First-principles data

r2SCAN+rVV10 run on a-SiO2 slab with 4.1 surface OH per nm², reaction O-H* + Hf(MeCp)2Me(OMe) → O-Hf(MeCp)2Me* + MeOH (Hf(MeCp)2Me(OMe) = methoxo(methyl)bis(methylcyclopentadienyl)hafnium) at a full inhibitor layer of butylphosphonic acid (bound by BuPO3H2 + OH* → PC4H10O3* + H2O; 3.4 per nm²), less one molecule per cell,, slab cell with a surface area of 1.45 nm² (remark: not checked against measurements; a spectator ligand has slipped on or left its metal; one patch of a glass that a learned potential made; the separated products may be too high; the slab has a lower form) finished: overall reaction energy, separated reactants to separated products = 0.84 eV
rev-vdW-DF2 run on reaction RhO(EtCp)* → RhO* + (EtCp)* on Rh(111) (remark: this method puts whole depositions too far uphill) finished: reaction energy for separately adsorbed reactants and products = 0.19 eV
rev-vdW-DF2 run on the reaction Al(CH3)3* + TaBr5* → Al(CH3)3Br* + TaBr4* on Al-terminated Al3Ta(110) (remark: this method puts whole depositions too far uphill) finished: reaction energy for separately adsorbed reactants and products = -0.75 eV
r2SCAN+rVV10//rev-vdW-DF2 run on step in which adsorbed CH3OH and adsorbed Cl react to give adsorbed CH3O and adsorbed HCl on Co(0001) (remark: not checked against measurements) finished: reaction energy for separately adsorbed reactants and products = 1.05 eV
optB88-vdW//rev-vdW-DF2 run on dissociation of adsorbed Ni(CH3NC(CH3)NCH2) into Ni* and CH3NC(CH3)NCH2* on Ni(111) (remark: this method puts whole depositions too far uphill) finished: reaction energy for separately adsorbed reactants and products = 0.13 eV
optB88-vdW//rev-vdW-DF2 run on SiH2CH2CHCH2* dissociation into CH2CHCH2* and SiH2* on the Co/Si-terminated CoSi2(110) surface (remark: not checked against measurements) finished: reaction energy for separately adsorbed reactants and products = 0.59 eV
r2SCAN+rVV10//rev-vdW-DF2 run on dissociation of adsorbed SiCl2I2 into SiCl2I* and I* on Si-terminated NiSi2(111) (remark: not checked against measurements) finished: reaction energy for separately adsorbed reactants and products = -1.37 eV
RPBE//rev-vdW-DF2 run on reaction Ru(acac)2(CO)* → Ru(acac)(CO)* + acac* on Ru(0001), acac: acetylacetonate (remark: this method puts whole depositions too far uphill) finished: reaction energy for separately adsorbed reactants and products = -1.04 eV
rev-vdW-DF2//r2SCAN+rVV10 run on a-TiO2 slab with 4.1 surface OH per nm², reaction C4H12NOSi* + H* → C4H13NOSi at a full inhibitor layer of bis(dimethylamino)dimethylsilane (bound by SiMe2(NMe2)2 + H* → SiC4H12N* + C2H7N; 2.0 per nm²), slab cell with a surface area of 1.46 nm² (remark: r2SCAN+rVV10 missed its lab check on layers' densities and losses; one patch of a glass that a learned potential made) finished: reaction energy to the adsorbed products = 0.06 eV, reaction energy including product desorption = 1.26 eV, E_des of the gaseous product = 1.20 eV
rev-vdW-DF2 on r2SCAN+rVV10 geometries run on amorphous Si2N2O, reaction Si-O + HBr → Si-Br + H-O of one molecule with one Si-O bond, lowest found in a search over such bonds (remark: the same calculation in r2SCAN+rVV10 missed its lab check on reaction energies; a learned potential made the glass; the attacked bond doesn't fully break) finished: ΔE_rxn (vs. free molecule + empty glass, negative = favourable) = -0.09 eV
r2SCAN+rVV10 run on amorphous MoO3, OH coverage 4.1 nm⁻² (native MoOx model), reaction Ru(dmpd)2 → C14H21Ru* + H* (by C-H scission; Ru(dmpd)2 = bis(2,4-dimethylpentadienyl)ruthenium), slab cell with a surface area of 1.46 nm² (remark: not checked against measurements; one patch of a glass that a learned potential made) finished: reaction energy before product desorption, relative to the separated reactants = -0.29 eV
r2SCAN+rVV10 run on a-HfO2 slab with 6.7 surface OH per nm², reaction O-H* + HfCp2Cl2 → O-Hf(C5H5)2Cl* + HCl (HfCp2Cl2 = dichlorobis(cyclopentadienyl)hafnium), slab cell with a surface area of 1.19 nm² (remark: not checked against measurements; one patch of a glass that a learned potential made) finished: reaction energy before product desorption, relative to the separated reactants = -0.78 eV, overall reaction energy, separated reactants to separated products = -0.27 eV, E_des of the gaseous product = 0.51 eV